{"formula": "Sn2FrCl5", "sg": "I4/mcm", "xc": "r²SCAN+rVV10 shifted to the HSE06 gap", "refractive index at long wavelengths": 2.01, "electronic permittivity": 4.03, "refractive index at 589 nm": 2.08, "birefringence at long wavelengths": 0.063, "birefringence at 589 nm": 0.088, "Abbe number": 17}
{"formula": "Ag2FeScO4", "sg": "P-3m1", "xc": "r²SCAN+U", "magnetic moment [μB per atom]": 0.00}
{"formula": "langbeinite-type Mo3Ni2Cs2O12", "xc": "DFT-HSE06", "calculated least direct gap [eV]": 5.11}
{"formula": "Pd5RhCa6", "sg": "Cmmm", "xc": "DFT-r2SCAN", "unscreened plasma energy of free electrons [eV]": 3.62, "least unscreened plasma energy over polarisations [eV]": 3.44, "lowest plasmon [eV]": 9.84, "plasmonic quality −ε1/ε2 at 633 nm": 1.3, "sunlight absorbed by an opaque piece [%]": 31, "daylight through a 10 nm film [%]": 46}
{"formula": "Sn2Ni4SrBa", "sg": "P-6m2", "xc": "DFT-r2SCAN", "wavelength (dip in reflectance) [nm]": 650, "reflectance (dip in reflectance) [%]": 43}
{"formula": "Ru5NbSc2B2", "sg": "P4/mbm", "xc": "DFT-r2SCAN", "field gradient Vzz (Sc) [×10²¹ V/m²]": 2.08, "field gradient's asymmetry (Sc)": 0.67, "quadrupole coupling size (Sc) [MHz]": 11.1, "highest NQR line (Sc) [MHz]": 2.26, "field gradient Vzz (Nb) [×10²¹ V/m²]": -4.32, "field gradient's asymmetry (Nb)": 0.00}
{"formula": "UY2Rb3S6", "sg": "C2/m", "xc": "r²SCAN+rVV10", "volume [Å³ per atom]": 27.6}
{"formula": "Mn2LiRb3Cl8", "sg": "P-3m1", "xc": "r²SCAN+U+rVV10", "hole mass (in the ab plane) [m_e]": 2.0, "hole mass (along c) [m_e]": 20}
{"formula": "AuY2Ge", "sg": "Amm2", "xc": "DFT-r2SCAN", "volume [Å³ per atom]": 23.8}
{"formula": "Zr5Si2Sb2", "sg": "Cmce", "xc": "DFT-r2SCAN", "remark": "metallic, and in good metals electrons carry most of the heat", "bulk over shear modulus": 3.77, "longitudinal sound speed [km/s]": 4.91, "transverse sound speed [km/s]": 2.17, "mean sound speed [km/s]": 2.45, "Debye temperature [K]": 265, "minimum lattice thermal conductivity [W/(m K)]": 0.68}
{"formula": "CuPtTiMg", "sg": "F-43m", "xc": "DFT-r2SCAN", "plasma frequency [eV]": 4.13, "rms Fermi velocity [×10⁵ m/s]": 3.66, "resistivity times mean free path [×10⁻¹⁶ Ω m²]": 10.7}
{"formula": "Al2SrTe4", "sg": "I4/m", "xc": "r²SCAN+rVV10", "distance to the next valence band [eV]": 0.09}
{"formula": "RhGa4Al", "sg": "I4/mcm", "xc": "DFT-r2SCAN", "interband ε2 (0.5 eV)": 61, "interband ε2 (0.75 eV)": 45, "interband ε2 (1 eV)": 28, "interband ε2 (1.25 eV)": 22, "interband ε2 (1.5 eV)": 23, "interband ε2 (2 eV)": 26}
{"formula": "CdPd5As", "sg": "P4/mmm", "xc": "DFT-r2SCAN", "reflectance (450 nm) [%]": 58, "reflectance (550 nm) [%]": 61, "reflectance (633 nm) [%]": 60, "reflectance (650 nm) [%]": 60}
{"formula": "YBS3O12", "sg": "C2/c", "xc": "DFT-r2SCAN", "field gradient Vzz (Y) [×10²¹ V/m²]": -7.17, "field gradient's asymmetry (Y)": 0.97, "field gradient Vzz (B) [×10²¹ V/m²]": 0.48, "field gradient's asymmetry (B)": 0.66, "quadrupole coupling size (B) [MHz]": 0.471, "highest NQR line (B) [MHz]": 0.252}
{"formula": "Zr7Cs2CCl18", "sg": "R-3", "xc": "r²SCAN+rVV10", "formation energy [eV per atom]": -2.18}
{"formula": "orthorhombic ZnSiN2", "sg": "Pna2_1", "xc": "r²SCAN + SOC", "valence spin splitting [meV]": 0.00, "conduction spin splitting [meV]": 0.00}
{"formula": "ZnBa", "sg": "Pm-3m", "xc": "DFT-r2SCAN", "plasma frequency [eV]": 4.94, "rms Fermi velocity [×10⁵ m/s]": 6.66, "resistivity times mean free path [×10⁻¹⁶ Ω m²]": 13.7}
{"formula": "ZnAlF5", "sg": "Immm", "xc": "r²SCAN shifted to the HSE06 gap", "refractive index at long wavelengths": 1.42, "electronic permittivity": 2.01, "refractive index at 589 nm": 1.42, "birefringence at long wavelengths": 0.019, "birefringence at 589 nm": 0.020, "Abbe number": 110}
{"formula": "Al2GaAg", "sg": "R-3m", "xc": "DFT-r2SCAN", "calculated band gap [eV]": 0.00}
{"formula": "WMo3", "sg": "Immm", "xc": "DFT-r2SCAN", "mean interband ε2 from 800 to 2500 nm": 20}
{"formula": "Li2HgHF6", "sg": "C2/m", "xc": "DFT-HSE06", "calculated least direct gap [eV]": 2.31, "calculated band gap with spin-orbit coupling [eV]": 2.24}
{"formula": "Sn3In3La2", "sg": "Pmmm", "xc": "DFT-r2SCAN", "elastic constant (C44) [GPa]": 31.6, "elastic constant (C55) [GPa]": 27.4, "elastic constant (C66) [GPa]": 33.3}
{"formula": "La2ScPt3Ga4", "sg": "P-4m2", "xc": "DFT-r2SCAN", "quadrupole coupling size (Sc) [MHz]": 4.70, "highest NQR line (Sc) [MHz]": 1.01}
{"formula": "Zr7N8", "sg": "P-1", "xc": "DFT-r2SCAN", "mean Bader basin volume (Zr) [Å³]": 11.2, "mean Bader basin volume (N) [Å³]": 13.9}
{"formula": "Au2K3CsH6", "sg": "P-3m1", "xc": "DFT-r2SCAN", "volume [Å³ per atom]": 23.6}
{"formula": "Ga4IrNi3", "sg": "I4/mmm", "xc": "DFT-r2SCAN", "plasma frequency [eV]": 4.27, "rms Fermi velocity [×10⁵ m/s]": 4.55, "resistivity times mean free path [×10⁻¹⁶ Ω m²]": 14.3, "lowest plasma frequency [eV]": 3.55, "highest plasma frequency [eV]": 4.59, "resistivity times mean free path along best axis [×10⁻¹⁶ Ω m²]": 12.4}
{"formula": "IrRuLa2Ge4", "sg": "Amm2", "xc": "DFT-r2SCAN", "mean Bader basin volume (La) [Å³]": 22.0, "mean Bader basin volume (Ru) [Å³]": 20.1, "mean Bader basin volume (Ir) [Å³]": 23.1, "mean Bader basin volume (Ge) [Å³]": 19.9}
{"formula": "ZnGeF4", "sg": "P-1", "xc": "r²SCAN+rVV10", "formation energy [eV per atom]": -2.37}
{"formula": "Y2O2S", "sg": "P63/mmc", "xc": "DFT-r2SCAN", "bulk over shear modulus": 1.91, "longitudinal sound speed [km/s]": 6.67, "transverse sound speed [km/s]": 3.70, "mean sound speed [km/s]": 4.12, "Debye temperature [K]": 482, "minimum lattice thermal conductivity [W/(m K)]": 1.2}
{"formula": "LaAsSe3", "sg": "Pnma", "xc": "DFT-r2SCAN", "nearest neighbours (As–Se) [Å]": 2.49, "nearest neighbours (La–Se) [Å]": 3.10}
{"formula": "PtCu4", "sg": "I4/m", "xc": "DFT-r2SCAN", "mean Bader basin volume (Pt) [Å³]": 17.8, "mean Bader basin volume (Cu) [Å³]": 11.0}